First-principles data

1. Si₃C (space group P6̄m2, no. 187), N dopant on a C site, substitution level 1/8: GFN1-xTB (tight binding) average DOS within approximately ±0.4 eV of the Fermi level 0.259 states/eV per atom